Simulation summary

PBEsol predicts that a neutral Y vacancy (5-fold site) in Y8NSe3S3 [R-3m] (30-atom cell) has a DOS within ~0.4 eV of E_F of 0.419 states/eV per atom.